DFT results

| Formula | Symmetry | Case | Theory | Net moment [μB per atom] | lab value |
|---|---|---|---|---|---|
| MnPd2Sb | No. 123 | ferromagnetic order | AM05 | 1.0 | MnPd2Sb (L21): saturation moment per atom = 1.1 μB (spontaneous magnetisation at 4.2 or 5 K) |